Calculated properties

Calculations on O on As's site in zinc-blende GaAs (space group F-43m) (charge -1, O relaxed off the site, no free-carrier scattering, 1e20 defects/cm³, 300 K, relaxation-time approximation) with HSE06 (partly with r2SCAN force constants) + T-matrix and Boltzmann transport (remark: the same calculation in r2SCAN missed its lab check on dopants that give free carriers; the defect's scattering is probably a little low; from a small supercell, whose images affect the defect strongly) yield a phonon frequency at 50% thermal conductivity accumulation of 2.0 THz and a phonon mean free path ℓ at which the normalised accumulated κ is 50% of 42 nm.
Calculations on a substitutional In impurity at the Al site in AlN (aluminum nitride) (charge state 0, defect concentration 1×10²⁰ cm⁻³, T = 300 K, within the RTA) with r2SCAN + T-matrix and Boltzmann transport (remark: this method missed its lab check) yield a phonon frequency at 50% thermal conductivity accumulation of 6.4 THz and a phonon mean free path ℓ at which the normalised accumulated κ is 50% of 64 nm.
With r2SCAN + T-matrix and Boltzmann transport, we obtain for Bi on Mg's site in MgO (space group Fm-3m) (charge +1, no free-carrier scattering, 1e20 defects/cm³, 300 K, relaxation-time approximation) (remark: this method missed its lab check on dopants that give free carriers; the defect's scattering is probably a little low) a phonon frequency at 50% thermal conductivity accumulation of 6.7 THz and a phonon mean free path ℓ at which the normalised accumulated κ is 50% of 18 nm.
Calculations on Zr on Si's site in 4H-SiC (space group P63mc) (4H polytype, quasi-cubic (k) Si site, neutral, 1e20 defects/cm³, 300 K, relaxation-time approximation) with HSE06 (partly with r2SCAN force constants) + T-matrix and Boltzmann transport (remark: the same calculation in r2SCAN missed its lab check; from a small supercell, whose images affect the defect strongly) yield a phonon frequency at 50% thermal conductivity accumulation of 2.6 THz and a phonon mean free path ℓ at which the normalised accumulated κ is 50% of 1300 nm.